Calculated properties

With MS-PBEl, we obtain for Cu2GaMnSe4 (I-42m) a DOS within ~0.2 eV of EF of 0.333 states/eV per atom, a spin polarization ratio near the Fermi energy of 95.82 % and a maximum local spin moment of 4.103 μ_B. Calculations on Ti₄NiGaN₂ (P-6m2) (-1.5% strain along [1-100], no Poisson relaxation) with BLYP yield a DOS within ~0.2 eV of EF of 0.732 states/eV per atom. With PBEsol, we obtain for LuCoGa₅ (P4/mmm) a DOS within ~0.2 eV of EF of 0.273 states/eV per atom. With PBEsol, we obtain for Sr₂TiNbO₆ (C2/m) a DOS within ~0.2 eV of EF of 0.207 states/eV per atom. With r²SCAN, we obtain for V₃Ru₂ (P4/mmm) (under biaxial strain of +2% in the (110) plane, other dimensions fixed) a DOS within ~0.2 eV of EF of 1.132 states/eV per atom and an average in-plane stress (tensile positive) of 10.45 GPa. Calculations on Au₂CuPbTe₄ (I-42m) with r²SCAN+SOC yield a DOS within ~0.2 eV of EF of 0.473 states/eV per atom. Calculations on AgZn₅ (Cmmm) (-1.5% uniaxial strain parallel to [010]) with PBEsol yield a DOS within ~0.2 eV of EF of 0.299 states/eV per atom, an E(ε) − E(0) of 1.030 meV per atom and a uniaxial stress (tension positive) of -1.254 GPa. With BLYP, we obtain for Cs2IrF6 (P-3m1) a DOS within ~0.2 eV of EF of 0.901 states/eV per atom, a spin polarization ratio near the Fermi energy of -98.48 % and a maximum local spin moment of 0.668 μ_B. Calculations on VNb2TaSi4 (Pmmm) (at 12 GPa) with PBEsol yield a DOS within ~0.2 eV of EF of 0.550 states/eV per atom. With PBEsol, we obtain for Co₂Pd₂Pt₃ (Imm2) a DOS within ~0.2 eV of EF of 1.088 states/eV per atom, a spin polarization ratio near the Fermi energy of -38.37 % and a maximum local spin moment of 2.042 μ_B. Calculations on K₂NiH₄ (I4/mmm) with LDA yield a DOS within ~0.2 eV of EF of 0.182 states/eV per atom. With PBEsol, we obtain for CrCo (P-6m2) a DOS within ~0.2 eV of EF of 1.228 states/eV per atom, a ⟨vF⟩ of 3.046 10⁵ m/s and a relative total energy (P4/mmm phase taken as zero) of 73.03 meV per atom. Calculations on CrCu₂ZnN (P4/mmm) (-3% (001) biaxial strain) with LDA yield a DOS within ~0.2 eV of EF of 0.512 states/eV per atom, a spin polarization ratio near the Fermi energy of 29.02 %, a maximum local spin moment of 0.864 μ_B, an E_MCA (positive: easy axis, negative: easy plane) of -0.007 meV per atom, a MCA energy density (+ easy axis, − easy plane) of -0.108 MJ/m³ and an orbital contribution to the magnetic moment of the most magnetic element of -0.003 μ_B. Calculations on AgSbTe₂ (Amm2) with HSE06 yield a DOS within ~0.2 eV of EF of 0.272 states/eV per atom and a ⟨vF⟩ of 7.218 10⁵ m/s. With r²SCAN, we obtain for SrRuSn3 (I4mm) a DOS within ~0.2 eV of EF of 0.688 states/eV per atom. Calculations on CaCuBi (F-43m) with BLYP yield a DOS within ~0.2 eV of EF of 0.061 states/eV per atom.